Computed values

r2SCAN+rVV10 predicts that the band of the O-H stretch of hydrogen-bonded OH bonded to Ru and Si (one mode per cell) at the reacting site before the step O-H* + O-Ru(C5H5)* → (O)2Ru* + CpH (earlier: RuCp2 binds at O-H and loses Cp as CpH) on SiO₂ (amorphous, surface OH: 4.1 nm⁻²) (supercell cross-section 1.5 nm²) (remark: not checked against measurements; one small patch, and a learned potential made the glass) has an out-of-plane IR intensity per cell of 2.4 km/mol.